Within r2SCAN on HSE06 geometries, the (Si_Ga–V_As) defect complex in zinc blende gallium arsenide (charge +1, spin 1/2, about Cs symmetry, nucleus: As with 4 Ga at 2.45 to 2.46 Å, 6.18 Å from the atom with the most spin, mean of 2 alike) (remark: this charge is never the stable one) is found to have an eQV_zz/h at the ⁷⁵As nucleus of 9.70 MHz and a Voronoi spin population of the atom of 0.017 electrons.